Task: estimate the DFT-HSE06 result for La₁₅ScMo₈O₄₈ (space group Cm).
Answer: formation enthalpy -2.92 eV per atom